Simulation summary

Mg-doped wurtzite ZnS with Mg on 50% of cation sites, fully relaxed, one Zn₂₄Mg₂₄S₄₈ SQS, uniform switching through the layered hexagonal (P6_3/mmc) structure by r2SCAN meta-GGA -> spontaneous polarization Ps (half the switched charge along c) 59.1 μC/cm2
Pca2₁ Hf₀.₅Zr₀.₅O₂, (011) thin film, in-plane biaxial strain +3%, one Hf₁₆Zr₁₆O₆₄ quasirandom supercell, homogeneous ferroelectric switching along the polar/spacer layer-exchange path by DFT-LDA (remark: not checked against measurements) -> spontaneous polarization Ps (half the switched charge along c) 49.6 μC/cm2
wurtzite ZnS with Mg on 41.7% of the cation sites, stress-free, one quasi-random Zn28Mg20S48 cell, uniform polarization reversal through the layered hexagonal structure by DFT-LDA -> spontaneous polarization Ps (half the switched charge along c) 61.9 μC/cm2
Y-doped wurtzite Al₀.₆₇Sc₀.₃₃N with Y on 16.7% of cation sites, biaxially strained (+1%) (0001) film, single Al₂₄Sc₁₆Y₈N₄₈ SQS, coherent polarization reversal through the layered hexagonal phase by DFT-LDA -> spontaneous polarization Ps (half the switched charge along c) 73.9 μC/cm2